DFT results

At the MVS level, a (001)-oriented surface of Pt$_{2}$W [Cmcm] (9.0 Å slab) shows a WF of 5.24 eV. According to r²SCAN, a (110)-oriented surface of Ag$_{5}$Zr [P4/mmm] (4.1 Å slab) has a surface energy σ of 1.20 J m-2. According to r2SCAN+SOC, a (110)-oriented surface of HfSc$_{2}$Mg [P4/mmm] (6.8 Å slab) has a WF of 3.37 eV. According to MACE-MPA-0 (machine-learned potential), a neutral native Ga interstitial (Ga$_{i}$) in GaCrMg$_{14}$ [P$\bar{6}$m2] (32-atom supercell, referenced to the pure elements) has an E$_{f}$ of 0.86 eV. At the GGA-PBEsol level, CaMgCu [P-62m] shows a bulk modulus K of 44 GPa. According to r2SCAN+D3(BJ), a two-dimensional crystal of HfP$_{2}$O$_{6}$F$_{2}$ [P$\bar{3}$m1] (thickness 1 layer) has a CBM depth below vacuum of 2.73 eV. At the GGA-PBEsol level, a neutral vacancy on the Au sublattice (V$_{Au}$) in Cu$_{2}$AgAu [P4/mmm] (32-atom supercell, referenced to the pure elements) shows an E$_{f}$ of 1.60 eV. At the GGA-PBEsol level, a (11$\bar{2}$0)-oriented surface of Cu$_{3}$Co$_{4}$ [R$\bar{3}$m] (4.9 Å slab) shows a net magnetization of 0.99 Bohr magnetons per atom.